| compound | symmetry | system | theory | Re(ñ) of the film at 532 nm | extinction coefficient k of the film at 532 nm |
|---|---|---|---|---|---|
| Zn2SiSe4 | I-4, #82 | gap: G0W0, wavelength: 532, pitch: 239, height: 266 | r2SCAN+rVV10 with the gap of G₀W₀@r2SCAN, with independent particles | 2.64 | 0.00 |